Computed values

r²SCAN predicts that LiNiSn (space group Cmcm) has a cell volume per atom of 15.8 Å3/atom. r²SCAN gives VTiLuB<sub>6</sub> (space group #191) a cell volume per atom of 9.0 Å3/atom.